{"formula": "In2AsP", "sg": "I-42d", "xc": "r²SCAN", "temperature coefficient of the band gap at 300 K [meV/K]": -0.29, "band gap ZPR [meV]": -53, "ΔE_g at 300 K relative to the static-lattice gap [meV]": -111, "change in band gap from 0 to 300 K [meV]": -58, "average high-frequency dielectric constant ε_∞": 11.00}